Crystal	Case	Theory	Remark	q_stable at E_F = E_VBM of orthorhombic HfO2 [e]	Lowest-energy charge state with the Fermi level at the conduction-band minimum of orthorhombic HfO2 [e]
interstitial H near the interface of orthorhombic HfO2(100) on amorphous SiO2	4.0 Å into the orthorhombic HfO2 from interface 2, bonded to 1 O at charge +1, bonded to 3 Hf at charge -2	HSE06	one site in one model; shallow levels aren't counted	1	-1